Within DFT-r2SCAN, Nb4W3Mo [Pmmm] is found to have an ω_p of 7.64 eV, an RMS Fermi velocity of 8.39 ×10⁵ m/s, a ρλ of 7.41 ×10⁻¹⁶ Ω m², a smallest intraband plasma frequency of 7.02 eV, an ω_p,max of 8.13 eV and an electrical resistivity times electron mean free path (ρ·λ) for transport along the best axis of 6.48 ×10⁻¹⁶ Ω m².

S2ICl [P-1] was studied in r2SCAN+rVV10 shifted to the HSE06 gap, where its n (λ = 589 nm, E at 43° to a) equals 2.47, its refractive index at 589 nm at 17° to the c axis equals 2.68 and its index of refraction at 42° to the b-axis for a wavelength of 589 nm equals 3.03.

Sr2Ag4ZnIn3 [P-4m2] was studied in DFT-r2SCAN, where its cell volume per atom equals 24.6 Å³/atom.

Within DFT-r2SCAN, CuAu6Al2 [Fmmm] is found to have a ΔH_f of -0.24 eV/atom.